Computed values

Task: estimate the DFT-r2SCAN result for Nb on Hf's site next to Y on Hf's site in monoclinic HfO2 [P21/c] (charge 0, atom: O with 1 Nb at 1.89 Å, 1 Hf at 2.17 Å and 1 Y at 2.24 Å, 1.9 Å from the defect).
Answer: Bader charge of O (ground state) -1.21 e and change in the Bader charge of O (from the perfect crystal) 0.08 e

Task: estimate the r2SCAN molecular dynamics result for one impact of a neutral 5 eV Cl atom on amorphous SiO$_{2}$ with a free OH surface concentration of 1.4 × 10¹⁴ cm⁻² (incident along the normal, aimed at a point 0.1 Å from the highest Si atom, on a line that passes 1.28 Å from O at the top and 1.96 Å from H 0.1 Å above the top, slab at 0 K, depths below the host's highest atom, negative above it) (remark: the total energy wasn't well conserved; one trajectory, not a mean; a learned potential made the glass).
Answer: gain in potential energy (at 442.1 fs) 1.31 eV

Q: What does r2SCAN+rVV10 give for a lone CH$_{4}$ molecule on free-standing 2D h-BN with an 16-atom vacancy of four rings in a pyrene arrangement, the pore rim of 10 atoms each carrying one H (TS geometry for translocation, relaxed defect not the same on both sides, one termed the upper side) (remark: the top lies outside the opening, and another way may avoid it)?
A: The height of its centre of mass above the sheet's mid-plane is -2.05 Å, the lateral distance of its centre of mass from the defect's centre is 1.61 Å, the Bader charge of the molecule is 0.00 e, the shortest distance from the molecule's H to the sheet's H is 2.37 Å, the shortest distance from the molecule's H to the sheet's B is 3.21 Å and the shortest distance from the molecule's C to the sheet's H is 3.19 Å.

Q: What does DFT-r2SCAN give for an Ag$_{Hf}$ center in ordered Hf$_{0.5}$Zr$_{0.5}$O$_{2}$ [Cmmm] (remark: this charge state isn't settled)?
A: The Bader charge of the Ag atom (defect charge -1) is 1.30 e.

Q: What does B3LYP-D4/C-PCM give for the aqueous cleavage of the Si-O bond of Si(OH)3-OH by acid hydrolysis with H3O⁺ (no further explicit waters, etchant at 1 mol/L, associative path) (remark: this method missed its lab check; with so few waters the barrier may be far off)?
A: The Gibbs energy rise at 25 °C (between the two points that set ωB97M-V's barrier) is 52.6 kJ/mol.

Task: estimate the harmonic transition-state theory on rev-vdW-DF2 result for the formation of Ru(CO)$_{4}$* and CO* from Ru(CO)$_{5}$* on the (0001) facet of Ru already carrying 7.5 CO* per nm² (slab area 1.59 × 10⁻¹⁴ cm² per cell) (remark: this method missed its lab check on clean surfaces' barriers; a ligand is bound by another atom than usual; an adsorbed state may be short-lived; the saddle has no imaginary mode on a rigid slab; may be too fast, as any rise to the separated fragments isn't counted).
Answer: log10 of the forward rate constant in s⁻¹ (200 °C) 10.1, log10 of the forward rate constant in s⁻¹ (300 °C) 10.8 and log10 of the forward rate constant in s⁻¹ (400 °C) 11.2

Q: What does DFT-r2SCAN give for the (As$_{Ge}$ + Bi$_{Ge}$) complex in diamond-cubic Ge [Fd$\bar{3}$m] (total spin moment of 1 μB in the +1 charge state and 0 μB in the 0 charge state) (remark: one charge is never the lowest (negative U); it has rearranged away from the named sites; from an extrapolated curve; such values missed their lab check)?
A: The relaxation energy (charge +1, from the geometry of charge 0) is 0.57 eV and the relaxation energy (charge 0, from the geometry of charge +1) is 0.61 eV.

Q: What does HISS give for a Se$_{O}$ center in monoclinic ZrO$_{2}$ (at the O site with 4 Zr neighbors (average distance 2.21 Å), spin moment 0 μB in the +4 charge state and 1 μB in the +3 charge state, with the +3 charge state in a metastable structure) (remark: it has rearranged away from the named sites; one charge is never the lowest (negative U); such values missed their lab check)?
A: The vertical emission energy if radiative (electron capture at charge +4) is 0.71 eV and the vertical photoionization energy (electron release from charge +3) is 5.10 eV.

Task: estimate the DFT-HSE06 result for an Ag$_{i}$ center in ordered Mg$_{0.5}$Zn$_{0.5}$O [Pmc2$_{1}$] (chemically ordered alloy) (remark: a lower state may be missing; less sure for a partly filled d or f shell; the host's gap may be too narrow; this method missed its lab check).
Answer: transition level above valence band (+2/+1) 0.34 eV and transition level below conduction band (+2/+1) 3.53 eV

Task: estimate the r2SCAN + T-matrix result for a Cr$_{Ge}$ center in zinc-blende Ge$_{0.5}$Si$_{0.5}$ (ordered structure, charge state -1, 3 unpaired electrons) (remark: not checked against measurements; leaves out scattering by the defect's spin or reorientation; rough, as its electronic state depends on the k-points; the real, disordered material conducts heat much less well).
Answer: lowest resonant phonon-scattering frequency (sharp or broad, from the scattering phase shifts) 1.1 THz

Q: What does optB86b-vdW give for monolayer WSe2 on a polar monolayer of CuBiP2Se6 (2×2 on 1×1 cells, the polar layer strained to fit, the polar layer's dipole towards WSe2, which lies on its side with the Cu) (remark: not checked against measurements)?
A: The electrostatic potential step (vacuum above minus below) is 0.347 V.

Q: What does HSE06 on r2SCAN geometries give for an In atom (bonded to 5 O at 2.01 to 2.27 Å) in amorphous mixed oxide of indium, gallium and zinc in the atomic proportions 3:1:1 (quenched sample no. 7, free of defects) (remark: such values missed their lab check, which had only other elements; a learned potential made the glass)?
A: The quadrupole coupling C_Q of ¹¹⁵In is -247 MHz.